Simulation summary

When a Si atom (bonded to 4 C at 1.87 to 1.93 Å; 3.0 Å from the defect's centre; 3.8 Å into the 4H-SiC from the interface) at a Si vacancy (charge +1; spin moment 1 μB; 2.2 Å into the 4H-SiC from the interface) in a stack of SiO2 on (11-20)-oriented SiC (4H polytype) is calculated with PBEsol ΔSCF on HSE06 geometries (remark: atoms' shifts narrowly missed their lab check; one small model of the interface; includes a wider rearrangement of the stack; atoms move off their sites; the frozen core made Si's shifts 12% too large in test molecules), the Si 2p core-level shift in the initial-state approximation, with respect to the same atom in the absence of the defect is 0.52 eV and the ΔEB^final(Si 2p), screening term only, vs. the same atom without the defect is -0.06 eV.

When a Si atom (bonded to 3 Si at 2.35 to 2.41 Å; 2.2 Å from the defect's centre; 7.3 Å into the Si0.75Ge0.25 from the Si0.75Ge0.25/SiO2 interface at the channel's lower face) at a Si vacancy (charge -1; spin moment 1 μB; 7.3 Å into the Si0.75Ge0.25 from the Si0.75Ge0.25/SiO2 interface at the channel's upper face) in a stack of HfO2/SiO2 gate stack on Si0.75Ge0.25(001) biaxially strained to Si is calculated with PBEsol ΔSCF on HSE06 geometries (remark: atoms' shifts narrowly missed their lab check; one small model of the interface; the alloy is an ordered stand-in; the frozen core made Si's shifts 12% too large in test molecules), the Si 2p core-level shift in the initial-state approximation, with respect to the same atom in the absence of the defect is -0.26 eV.

When a Si atom (bonded to 1 F at 1.62 Å, 1 O at 1.62 Å and 2 Si at 2.32 to 2.35 Å; bonded to the added F; 1.1 Å into the Si from the interface) at a regular Si-Si bond with added F (charge 0; spin moment 1 μB; 0.9 Å into the Si from the interface) in a stack of Si4O5N2/Si(001) is calculated with PBEsol ΔSCF on HSE06 geometries (remark: atoms' shifts narrowly missed their lab check; one small model of the interface; a bond of the stack has broken; the frozen core made Si's shifts 12% too large in test molecules), the Si 2p core-level shift in the initial-state approximation, with respect to the same atom in the absence of the defect is 0.37 eV and the ΔEB^final(Si 2p), screening term only, vs. the same atom without the defect is 0.40 eV.